First-principles data

## triclinic Dy2Si2O7 (P-1, #2)
r²SCAN results
CV per unit volume at 298 K (r²SCAN, harmonic): 2.38 MJ/(m³·K)

## Li2Ni9Si3O16 (Cm)
derived from harmonic phonons (r²SCAN, with PBEsol+U's Born charges) results
CV per unit volume at 298 K (r²SCAN, harmonic): 3.34 MJ/(m³·K)